First-principles data

MoB (101) surface (space group I4₁/amd), outermost layer Mo, subsurface B and Mo
functional: r2SCAN
specific surface energy: 3.67 J/m^2

Ga₂Y₄O₉ (space group P2₁/c), Y_Ga center, 4e site at (0.09, 0.67, 0.39), most favorable growth conditions for the defect
functional: r²SCAN with HSE06 band edges
formation energy E_f of the defect with charge +3 for a Fermi level at the top of the valence band: -1.70 eV
formation energy E_f of the defect with charge +1 for a Fermi level at the top of the valence band: -0.29 eV
formation energy E_f of the defect with charge 0 for a Fermi level at the top of the valence band: 0.93 eV
formation energy E_f of the defect with charge -1 for a Fermi level at the top of the valence band: 5.83 eV
formation energy E_f of the defect with charge -2 for a Fermi level at the top of the valence band: 9.80 eV